- tetragonal Sr2ZnGe2O7 [P-42_1m, no. 113]: DFT-r2SCAN slope of E_g versus pressure 34.5 meV/GPa, theoretical ∂E_g/∂(ln V) -2.98 eV, theoretical direct-gap volume deformation potential a_V -1.32 eV, bulk modulus −V(∂P/∂V) 86.5 GPa